magnesium mercury telluride MgHg₂Te₃ (Imm2, #44), temperature: 600, bands: hse06, carriers: electrons, doping: 19
functional: phonons at Γ and the response to a field (r2SCAN+rVV10)
total (electronic + ionic) dielectric constant passed to AMSET: 15.5
effective polar optical phonon energy: 13 meV

magnesium cadmium selenide Mg₄CdSe₅ (P3m1, #156)
functional: r²SCAN
atomic volume: 27 Å3/atom